Computed values

| compound | symmetry | case | functional | result |
|---|---|---|---|---|
| Si: silicon with 3 Ag and 1 H added, structure 93b381 | - | - | r²SCAN | energy from the start -0.58 eV |
| Th2Ir2In | P4/mbm | (201) surface | RPBE | adsorption energy of O by RPBE -1.71 eV |
| LiCuTe | P4/nmm | - | r²SCAN+D4 | formation energy -0.58 eV per atom |
| Ra3ZrO5 | P4/mmm | - | r²SCAN | formation energy -3.10 eV per atom |
| Nb2WO6(SeO3)2 | R-3 | non-spin-polarized | HSE06+D3 | calculated least direct gap 3.11 eV; density 4.95 g/cm³ |
| LaCoSn2 | Cmcm | - | r²SCAN+rVV10 | formation energy -0.53 eV per atom |
| CrTiO5 | P-1 | - | HSE06 | calculated band gap 3.47 eV |
| Ca4S3F2 | R-3m | - | r²SCAN | net magnetic moment 0.00 μB per atom |